DFT results

compound, symmetry, system, theory, remark, result
alpha-quartz SiO2, P3221, "Ge on Si's site next to interstitial O, charge +2, spin 1, about C1 symmetry, nucleus: O with 2 Si at 1.62 Å, 2.93 Å from the atom with the most spin", DD-PBE0 on HSE06 geometries, -, a_iso(¹⁷O) -1.34 MHz; electron–nuclear dipolar coupling constant T for ¹⁷O (A∥ = A_iso + 2T) -0.69 MHz; CQ(¹⁷O) -5.41 MHz; Voronoi spin population of the atom 0.004 electrons
baddeleyite-type HfO2, -, "nickel substitutional on hafnium, charge -1, spin 1/2, about C1 symmetry, nucleus: O with 3 Hf at 2.13 to 2.30 Å and 1 Ni at 2.22 Å, 2.22 Å from the atom with the most spin", r²SCAN on HSE06 geometries, the ground state is unsure; in a test radical the isotropic part was over 25% off the all-electron value, a_iso(¹⁷O) -7.68 MHz; electron–nuclear dipolar coupling constant T for ¹⁷O (A∥ = A_iso + 2T) 1.63 MHz